Computed values

With r2SCAN meta-GGA, we obtain for the TaNbCN (11-20) surface (R3m) (9.5 Å thick film) (remark: doubtful: it includes the strain energy of another functional's geometry) a surface energy of 2.87 J/m².
With BLYP, we obtain for the Ta<sub>2</sub>WMoN<sub>4</sub> (010) surface (Cm) (4.6 Å thick film) a density of states within about 0.2 eV of the Fermi level of 0.364 states/eV per atom.
With PET-OMAD-S (machine-learned potential), we obtain for an aluminum atom occupying a germanium lattice site (Al<sub>Ge</sub>) (next to 5 Si, 2 Ta and 3 W) in TaWGe<sub>2</sub>Si<sub>2</sub> (Amm2) (1 out of 12) a substitution energy of -0.11 eV.
With PBE+rVV10L, we obtain for a neutral cobalt antisite on the hafnium site (Co<sub>Hf</sub>) in HfCo<sub>2</sub> (Fd-3m) (supercell of 24 atoms) a density of states within about 0.4 eV of the Fermi level of 1.309 states/eV per atom, a spin polarisation near the Fermi level of -36.34 %, a net spin moment of the cell of 11.62 μB and a largest spin moment on one atom of 1.110 μB.
With HSE06 hybrid DFT, we obtain for an isolated sheet of BiSb<sub>3</sub>Se<sub>4</sub>Te<sub>2</sub> (Pm) (2L) an electron affinity of 4.60 eV.
With B3LYP, we obtain for ScAlGa<sub>2</sub>O<sub>6</sub> (R3) a calculated band gap of 5.86 eV.
Calculations on Hf substituting for Ca (next to 1 Bi, 8 Ca and 4 In) in Ca4InBi (P4mm) (1 in 16) with DFT (PBE) yield a substitution energy of 2.25 eV.
Calculations on LiAgCl2 (R3m) with HSE06 hybrid DFT yield a calculated band gap of 3.83 eV.
Calculations on Pt<sub>3</sub>NiSi<sub>4</sub> (Pm) with PW91 yield a density of states within about 0.4 eV of the Fermi level of 0.264 states/eV per atom.
Calculations on a neutral antimony antisite on the tellurium site (Sb<sub>Te</sub>) (3-fold site) in a sheet of antimony telluride (supercell of 35 atoms) with DFT (PBE) (remark: doubtful) yield a work function of 4.96 eV.
Calculations on the (11-20) surface of Ge3C (R3m) (7.3 Å film) with DFT (PBE) yield an ionization potential of 4.24 eV.
With r2SCAN meta-GGA, we obtain for a neutral In-on-Ga antisite in In3GaP4 (Cm) (32-atom cell) a calculated gap between filled and empty levels of 1.110 eV.
With rev-vdW-DF2, we obtain for SnZnS<sub>2</sub> (R3m) a hole mass (harmonic mean over directions) of 0.552 m_e.
Calculations on the Pt2Mo-type VNi<sub>2</sub> (100) surface (6.2 Å thick film) with DFT (PBEsol) yield a mean distance to the nearest neighbour of 2.388 Å, a distance between the film's outermost nuclei of 4.817 Å and a shortest distance between two atoms of 2.349 Å.
With DFT (PBE), we obtain for a neutral bismuth antisite on the copper site (Bi<sub>Cu</sub>) in BiCuSeO (P4/nmm) (32 atoms per supercell, pure elements as reference) a formation energy of 2.61 eV.
Calculations on cotunnite-type SrH2 (Pnma) with DFT (PBE) yield a calculated smallest direct gap of 3.855 eV.
Calculations on the ScCu<sub>3</sub>In<sub>2</sub>O<sub>6</sub> (010) surface (C2/m) (4.9 Å thick film) with PBE+U yield an ionization potential of 4.59 eV.
Calculations on the alpha-quartz-type beryllium fluoride (0001) surface (5.3 Å thick film) with HSE06@PBE yield a calculated band gap of 9.54 eV.
With LDA (VWN), we obtain for 1T-tin diselenide a calculated smallest direct gap of 0.607 eV. Measurements on it find a smallest direct gap of 1.97 eV (CdI2 type, single crystal, 77 K, allowed direct transitions, optical absorption edge).
With DFT (PBEsol), we obtain for the O3-NaScO<sub>2</sub> (11-20) surface (6.3 Å thick film) a calculated band gap of 3.14 eV.
With SCAN, we obtain for an isolated sheet of BiSbTe<sub>3</sub> an ionization potential of 5.19 eV.
With HSE06@PBE, we obtain for an isolated sheet of antimony oxysulfide (C2/m) (1L) an electron affinity of 3.11 eV.
With r2SCAN meta-GGA, we obtain for a neutral iron antisite on the nickel site (Fe<sub>Ni</sub>) (next to 4 Ni, 4 Pd and 4 Pt) in FePtPd<sub>2</sub>Ni<sub>4</sub> (P4mm) (32 atoms per supercell, pure elements as reference) a formation energy of -0.41 eV.
Calculations on an isolated sheet of HgPSe<sub>3</sub> (C2/c) (1L) with r2SCAN+D3(BJ) yield an electron affinity of 4.21 eV.